{"formula": "Hf(OEt)4 adsorbed on bare Ru(0001)", "case": "coverage 0.63 per nm², intact", "xc": "vdW-DF2", "shortest Hf_ads–Ru_surf bond distance [angstrom]": 2.72}